Calculated properties

| compound | space group | functional | remark | ΔH_mix relative to Pb₂ZrSnO₆ (P4mm) and Pb₂ZrHfO₆ (P4mm) [meV per atom] |
|---|---|---|---|---|
| SnHfZr₂Pb₄O₁₂ | I4mm | hybrid DFT (HSE06) | doubtful: it includes the strain energy of another functional's geometry | -3.671 |